Calculated properties

r²SCAN gives Al2AsGaP2 in I4mm a density of electronic states g(E) within roughly 0.2 eV on either side of the Fermi level of 0.383 states/eV per atom.
rSCAN gives V2CrMo in P4/mmm (on the lattice of V2CrMn) a density of electronic states g(E) within roughly 0.2 eV on either side of the Fermi level of 0.639 states/eV per atom, a Fermi-surface average of vF of 6.465 10⁵ m/s and a largest local magnetic moment (spin contribution) of 0.000 μB.
PBEsol gives LuRh2Ni in P4/mmm (on the lattice of LuPt2Ni) a density of electronic states g(E) within roughly 0.2 eV on either side of the Fermi level of 1.323 states/eV per atom, a Fermi-surface average of vF of 2.898 10⁵ m/s and a largest local magnetic moment (spin contribution) of 0.000 μB.
HSE06+D3(BJ) predicts that Mo2Se6Ti in P3m1 (under +3.6% shear between [1-100] and [11-20]) has a density of electronic states g(E) within roughly 0.2 eV on either side of the Fermi level of 0.055 states/eV per atom.
r²SCAN predicts that BaSrCuP2 in Cmc21 (+2% biaxial strain in the (001) plane, other dimensions held) has a density of electronic states g(E) within roughly 0.2 eV on either side of the Fermi level of 0.588 states/eV per atom, an E_strain of 6.884 meV per atom and an avg. in-plane stress (+ = tension) of 2.069 GPa.
GFN1-xTB (tight binding) predicts that Ti4O5 in I4/m (+1% uniaxial strain along [001]) has a density of electronic states g(E) within roughly 0.2 eV on either side of the Fermi level of 2.207 states/eV per atom, an E_strain of 0.228 meV per atom and a tension-positive uniaxial stress of 0.940 GPa.
optB88-vdW predicts that NiSi2Ti2 in P4/mbm has a density of electronic states g(E) within roughly 0.2 eV on either side of the Fermi level of 0.605 states/eV per atom.
r²SCAN gives CuGe2PtSr in I-4m2 a density of electronic states g(E) within roughly 0.2 eV on either side of the Fermi level of 0.459 states/eV per atom.
LDA predicts that CZr6 in P-31m has a density of electronic states g(E) within roughly 0.2 eV on either side of the Fermi level of 0.988 states/eV per atom.
r²SCAN+SOC predicts that CaCl6Cr in R-3 has a density of electronic states g(E) within roughly 0.2 eV on either side of the Fermi level of 0.569 states/eV per atom, a largest local magnetic moment (spin contribution) of 2.564 μB and a maximum absolute site-resolved orbital moment m_orb of 0.026 μB.
LDA gives MnPdPt3 in Imm2 (remark: not the ground state) a density of electronic states g(E) within roughly 0.2 eV on either side of the Fermi level of 1.457 states/eV per atom, an electron spin polarization in an energy window around EF of 19.81 % and a largest local magnetic moment (spin contribution) of 3.303 μB.
rSCAN predicts that CoFe2Mn in P4/mmm (under uniaxial strain of -0.75% in the [001] direction) has a density of electronic states g(E) within roughly 0.2 eV on either side of the Fermi level of 0.492 states/eV per atom, a Fermi-surface average of vF of 2.713 10⁵ m/s, an electron spin polarization in an energy window around EF of 63.89 % and a largest local magnetic moment (spin contribution) of 2.754 μB.
vdW-DF-cx gives VPtAl in P63/mmc (on the lattice of MnPtAl) a density of electronic states g(E) within roughly 0.2 eV on either side of the Fermi level of 1.118 states/eV per atom and a largest local magnetic moment (spin contribution) of 0.001 μB.
SCAN gives Sc4SeTe3 in Cmmm (under uniaxial strain of -2.4% in the [100] direction) a density of electronic states g(E) within roughly 0.2 eV on either side of the Fermi level of 0.591 states/eV per atom.
PBEsol gives Al3Cr4 in I4/mmm ((001) plane strained biaxially by +0.8%) a density of electronic states g(E) within roughly 0.2 eV on either side of the Fermi level of 0.464 states/eV per atom, an electron spin polarization in an energy window around EF of 8.09 %, a largest local magnetic moment (spin contribution) of 0.831 μB, an E_strain of 1.419 meV per atom and an avg. in-plane stress (+ = tension) of 2.395 GPa.
MS2 gives NiSn2 in I4/mcm a density of electronic states g(E) within roughly 0.2 eV on either side of the Fermi level of 0.445 states/eV per atom.
r²SCAN gives SmSF in P4/nmm (at 16 GPa) a density of electronic states g(E) within roughly 0.2 eV on either side of the Fermi level of 0.763 states/eV per atom, an electron spin polarization in an energy window around EF of 99.85 % and a largest local magnetic moment (spin contribution) of 4.935 μB.
mBEEF predicts that AgCo4Cu2Ir in P3m1 has a density of electronic states g(E) within roughly 0.2 eV on either side of the Fermi level of 0.525 states/eV per atom, an electron spin polarization in an energy window around EF of -43.41 % and a largest local magnetic moment (spin contribution) of 2.025 μB.
AM05+SOC gives NiTa7 in Im-3m a density of electronic states g(E) within roughly 0.2 eV on either side of the Fermi level of 1.000 states/eV per atom.
LDA predicts that 1T-PdSe2 (under uniaxial strain of +1.2% in the [0001] direction) has a density of electronic states g(E) within roughly 0.2 eV on either side of the Fermi level of 0.406 states/eV per atom, a Fermi-surface average of vF of 5.782 10⁵ m/s, an E_strain of 0.532 meV per atom and a tension-positive uniaxial stress of 0.765 GPa.
PBEsol gives UCo2Ni2In in Imm2 a density of electronic states g(E) within roughly 0.2 eV on either side of the Fermi level of 0.838 states/eV per atom.
WC predicts that InN2STi4 in P-6m2 has a density of electronic states g(E) within roughly 0.2 eV on either side of the Fermi level of 0.538 states/eV per atom.
rVV10 gives RuI3 in R-3 a density of electronic states g(E) within roughly 0.2 eV on either side of the Fermi level of 1.275 states/eV per atom.
SCAN gives As5BGa3In in R3m (6 GPa) a density of electronic states g(E) within roughly 0.2 eV on either side of the Fermi level of 0.025 states/eV per atom.